First-principles data

GaB$_3$N$_2$P$_2$ in Cm, In substitutional on Ga (InGa) (3-fold site), 1 in 4 by HSE06+D3(BJ) → DOS within ~0.4 eV of E$_F$ 0.081 states/eV per atom
MgB$_2$, (10$\bar{1}$1)-oriented film, about 11 Å thick, with Al for the outermost Mg by PBEsol → workfunction 4.43 eV
AlB2-type TiB2 in P6/mmm by HSE06 → DOS within ~0.4 eV of E$_F$ 0.112 states/eV per atom
Ga$_7$InPSb$_7$ in Cm, Sn substitutional on Ga (SnGa) (site 6 of 7), 1 in 14 by r²SCAN → computed largest E$_g$ near the Fermi energy 0.251 eV, computed electronic gap between occupied and empty levels 0.000 eV
Zn$_3$Pd$_2$PtMg$_3$ in P$\bar{6}$2m, Sn substitutional on Zn (SnZn), 1 in 9 by HSE12 → DOS within ~0.4 eV of E$_F$ 0.276 states/eV per atom
RhNbBaO$_6$ in P312, (11$\bar{2}$0) slab, 7.9 Å film by r²SCAN → IP 5.91 eV
quadruple perovskite Cu$_3$Fe$_4$LaO$_{12}$, neutral Cu-on-Fe antisite defect (CuFe), 40-atom cell by r²SCAN (remark: doubtful: the cells may differ in a second way, such as a distortion that only some of them made, so their differences needn't come from the stated change) → DOS within ~0.4 eV of E$_F$ 0.201 states/eV per atom, maximum local spin moment 3.742 μB
Ti4N4SO in Cm by r²SCANh → computed band gap 2.72 eV